First-principles data

At the MACE-MPA-0 (machine-learned potential) level, the (010) surface of Sr2CeIrO6 (space group P21/c) (11.7 Å film) shows a surface energy of 1.01 J m⁻².